Simulation summary

Ca2Pt4SnGe3 (space group P-4m2); r²SCAN; interband ε2 at 3 eV 5.9; interband ε2 at 5 eV 7.2
AuCo₂Zr₂ (space group P4/mbm); r²SCAN; interband ε2 at 3 eV 18; interband ε2 at 5 eV 7.8
SnIn₂Au₇Sb₂ (space group C2/m); r²SCAN; interband ε2 at 0.5 eV 101; interband ε2 at 0.75 eV 68; interband ε2 at 1 eV 47; interband ε2 at 1.25 eV 37; interband ε2 at 1.5 eV 33; interband ε2 at 2 eV 21
Pb₄Pt (space group P4/nbm); r²SCAN; interband ε2 at 0.5 eV 98; interband ε2 at 0.75 eV 73; interband ε2 at 1 eV 58; interband ε2 at 1.25 eV 45; interband ε2 at 1.5 eV 35; interband ε2 at 2 eV 18
Sc3Ni (space group Pnma); r²SCAN; interband ε2 at 3 eV 13; interband ε2 at 5 eV 4.3
SnZrSc₂ (space group P4/mmm); r²SCAN; interband ε2 at 3 eV 9.8; interband ε2 at 5 eV 10
ZnCu₂Zr₂ (space group P4/mbm); r²SCAN; interband ε2 at 3 eV 14; interband ε2 at 5 eV 9.0
Ta2VSi6 (space group C222); r²SCAN; interband ε2 at 0.5 eV 36; interband ε2 at 0.75 eV 15; interband ε2 at 1 eV 14; interband ε2 at 1.25 eV 15; interband ε2 at 1.5 eV 18; interband ε2 at 2 eV 19
PtCo₃ (space group Pmmm); r²SCAN; interband ε2 at 0.5 eV 83; interband ε2 at 0.75 eV 66; interband ε2 at 1 eV 52; interband ε2 at 1.25 eV 38; interband ε2 at 1.5 eV 30; interband ε2 at 2 eV 23
CrSi₂ (space group I4/mmm); r²SCAN; interband ε2 at 0.5 eV 6.7; interband ε2 at 0.75 eV 7.7; interband ε2 at 1 eV 8.0; interband ε2 at 1.25 eV 8.0; interband ε2 at 1.5 eV 8.1; interband ε2 at 2 eV 9.1
Pt₅Mg₄Sb₄ (space group R3m); r²SCAN; interband ε2 at 0.5 eV 85; interband ε2 at 0.75 eV 39; interband ε2 at 1 eV 32; interband ε2 at 1.25 eV 20; interband ε2 at 1.5 eV 13; interband ε2 at 2 eV 10
Al₇Pd₂La₃ (space group R3̄m); r²SCAN; interband ε2 at 3 eV 13; interband ε2 at 5 eV 8.7
SrNiAl4 (space group Pmma); r²SCAN; interband ε2 at 3 eV 17; interband ε2 at 5 eV 6.4
Pt₁₂Hf₃Sc (space group P4/mmm); r²SCAN; interband ε2 at 3 eV 31; interband ε2 at 5 eV 9.7
Pt₂Sc (space group Pnma); r²SCAN; interband ε2 at 0.5 eV 49; interband ε2 at 0.75 eV 46; interband ε2 at 1 eV 30; interband ε2 at 1.25 eV 29; interband ε2 at 1.5 eV 31; interband ε2 at 2 eV 21
Ga₃Pd₄MgY₂ (space group P4̄m2); r²SCAN; interband ε2 at 3 eV 8.0; interband ε2 at 5 eV 5.5
Au₁₇Ca₂ (space group R3̄m); r²SCAN; interband ε2 at 0.5 eV 116; interband ε2 at 0.75 eV 63; interband ε2 at 1 eV 34; interband ε2 at 1.25 eV 21; interband ε2 at 1.5 eV 18; interband ε2 at 2 eV 7.5
Ga₄PtPd₂Ba (space group R3̄m); r²SCAN; interband ε2 at 3 eV 7.9; interband ε2 at 5 eV 6.3
Zn₂Ca₃ (space group Immm); r²SCAN; interband ε2 at 0.5 eV 56; interband ε2 at 0.75 eV 39; interband ε2 at 1 eV 35; interband ε2 at 1.25 eV 24; interband ε2 at 1.5 eV 16; interband ε2 at 2 eV 8.2
GaCuCoSc (space group F4̄3m); r²SCAN; interband ε2 at 0.5 eV 35; interband ε2 at 0.75 eV 61; interband ε2 at 1 eV 37; interband ε2 at 1.25 eV 27; interband ε2 at 1.5 eV 17; interband ε2 at 2 eV 15
Pt₆Rh₂Mo (space group P4₂/mnm); r²SCAN; interband ε2 at 3 eV 17; interband ε2 at 5 eV 5.8
RhCa₄Sr (space group Immm); r²SCAN; interband ε2 at 0.5 eV 73; interband ε2 at 0.75 eV 35; interband ε2 at 1 eV 19; interband ε2 at 1.25 eV 12; interband ε2 at 1.5 eV 9.4; interband ε2 at 2 eV 5.3
WTi₃B₄ (space group Pm); r²SCAN; interband ε2 at 0.5 eV 50; interband ε2 at 0.75 eV 28; interband ε2 at 1 eV 21; interband ε2 at 1.25 eV 21; interband ε2 at 1.5 eV 21; interband ε2 at 2 eV 20
Hf4InGaP2 (space group P-6m2); r²SCAN; interband ε2 at 3 eV 15; interband ε2 at 5 eV 9.6
La3Pt3Al8 (space group C2/m); r²SCAN; interband ε2 at 0.5 eV 67; interband ε2 at 0.75 eV 43; interband ε2 at 1 eV 38; interband ε2 at 1.25 eV 33; interband ε2 at 1.5 eV 29; interband ε2 at 2 eV 22
InZn₂Pd₄Ti (space group P4/mmm); r²SCAN; interband ε2 at 3 eV 15; interband ε2 at 5 eV 6.8
Hf3Pd12Ag (space group P4/mmm); r²SCAN; interband ε2 at 0.5 eV 26; interband ε2 at 0.75 eV 27; interband ε2 at 1 eV 16; interband ε2 at 1.25 eV 12; interband ε2 at 1.5 eV 13; interband ε2 at 2 eV 30
Mg4Rh2GaAl (space group P-6m2); r²SCAN; interband ε2 at 0.5 eV 39; interband ε2 at 0.75 eV 22; interband ε2 at 1 eV 19; interband ε2 at 1.25 eV 15; interband ε2 at 1.5 eV 11; interband ε2 at 2 eV 12
NiCa₃Sr (space group Pmn2₁); r2SCAN+rVV10; interband ε2 at 0.5 eV 78; interband ε2 at 0.75 eV 51; interband ε2 at 1 eV 33; interband ε2 at 1.25 eV 20; interband ε2 at 1.5 eV 12; interband ε2 at 2 eV 7.4
Ru₄Zr₃Hf (space group R3̄m); r²SCAN; interband ε2 at 3 eV 19; interband ε2 at 5 eV 14
La5Ni2Ga (space group I4/mcm); r²SCAN; interband ε2 at 3 eV 10; interband ε2 at 5 eV 4.8
NiCo₂W (space group P4/mmm); r²SCAN; interband ε2 at 0.5 eV 62; interband ε2 at 0.75 eV 47; interband ε2 at 1 eV 40; interband ε2 at 1.25 eV 48; interband ε2 at 1.5 eV 53; interband ε2 at 2 eV 46